Task: estimate the DD-r²SCANH with spin-orbit coupling result for Ag2TeO4 [C2/c].
Answer: excess of the least direct gap over the band gap by DD-r2SCANH 0.00 eV

Task: estimate the r²SCAN+rVV10 result for the (11-20) surface of BiScO3 [R3c].
Answer: surface energy 1.28 J/m²

Q: What does evGW0 from r²SCAN give for tetragonal Ga$_2$PSb [I$\bar{4}$2d, tetragonal]?
A: The least direct gap by evGW0 is 1.92 eV.

Task: estimate the r²SCAN+rVV10 result for the (10$\bar{1}$0) surface of MAX-phase CGaMn$_2$.
Answer: surface energy 1.75 J/m²

Task: estimate the DFT-r2SCAN result for a $\mathrm{H_{i}}$ center in Cu3Au-type TiZn$_3$ (remark: in a cell of 8 atoms).
Answer: binding energy of one added H atom -0.06 eV and volume that one added H atom takes up 1.5 Å³

Q: What does r²SCAN+rVV10 give for tetragonal N$_2$S$_4$ [P4$_2$nm, tetragonal]?
A: The formation energy is 0.42 eV per atom.

Q: What does r²SCAN+rVV10 give for the (103) surface of defect chalcopyrite CdIn$_2$Te$_4$?
A: The surface energy is 0.51 J/m².

Task: estimate the r²SCANh result for monoclinic Al$_{15}$Cu$_8$MnO$_{32}$ [C2/m, monoclinic] (remark: the magnetic order is undecided).
Answer: net magnetic moment 0.07 μB per atom